First-principles data

According to rev-vdW-DF2, PdAu4SnAs2 (space group Immm) has a density of states within about 0.4 eV of the Fermi energy of 0.432 states/eV per atom.

At the EV93 level, a substitutional iridium impurity at the cobalt site (next to 6 Co, 3 Cu and 3 Ni) in Co4NiCu2 (space group R3m) (dopant: Ir, 6.25%) shows a density of states within about 0.4 eV of the Fermi energy of 0.949 states/eV per atom, a spin polarization P close to the Fermi level of -63.53 %, a total magnetic moment per cell of 28.18 Bohr magnetons and a largest atomic spin magnetic moment of 1.737 Bohr magnetons.

At the PBEsol level, Co2PdAl3 (space group P4/mmm) shows a density of states within about 0.4 eV of the Fermi energy of 0.441 states/eV per atom.

According to r2SCAN+rVV10, Fe3Pt4Ni (space group Pmma) has a density of states within about 0.4 eV of the Fermi energy of 0.620 states/eV per atom, a spin polarization P close to the Fermi level of -47.91 % and a largest atomic spin magnetic moment of 3.370 Bohr magnetons.

According to HSE06, a neutral tantalum vacancy defect (next to 3 Al, 12 Cr and 1 Ta) in HfTa2Cr8Al (space group P3m1) (36-atom host supercell) has a density of states within about 0.4 eV of the Fermi energy of 0.610 states/eV per atom.

According to PBEsol, neutral carbon at an interstitial site in MnHfAs2 (space group P-3m1) (32-atom host supercell) has a density of states within about 0.4 eV of the Fermi energy of 0.540 states/eV per atom, a spin polarization P close to the Fermi level of -11.56 % and a largest atomic spin magnetic moment of 3.327 Bohr magnetons.

According to r2SCAN+D3(BJ), V substituting for Pt (next to 6 Se) in PtSeTe (space group C2/m) (1 in 12) has a density of states within about 0.4 eV of the Fermi energy of 0.294 states/eV per atom, a spin polarization P close to the Fermi level of 16.95 %, a total magnetic moment per cell of 2.239 Bohr magnetons and a largest atomic spin magnetic moment of 2.053 Bohr magnetons.

At the PBEsol level, a neutral gallium-on-gold antisite defect (5-fold site) in Ba2Au3AgGa4 (space group P-4m2) (30-atom host supercell) shows a density of states within about 0.4 eV of the Fermi energy of 0.519 states/eV per atom.

At the PBEsol level, neutral interstitial gallium in La2ZnGa2 (space group C2/m) (30-atom host supercell) shows a density of states within about 0.4 eV of the Fermi energy of 0.657 states/eV per atom.

According to HSE06, a substitutional tungsten impurity at the titanium site in TiMo5Pt2 (space group P-4m2) (sublattice concentration 1/4) has a density of states within about 0.4 eV of the Fermi energy of 0.774 states/eV per atom.

According to LDA, a neutral carbon vacancy defect (next to 4 Ti and 2 V) in TiVC (space group I-4m2) (30-atom host supercell) (remark: doubtful: the average over energy may be far from the value at the Fermi level itself, and can even change the other way) has a density of states within about 0.4 eV of the Fermi energy of 0.769 states/eV per atom.

At the PBEsol level, Sn substituting for In in Hf2Nb2In (space group I4/mmm) (1 in 5) shows a density of states within about 0.4 eV of the Fermi energy of 0.858 states/eV per atom.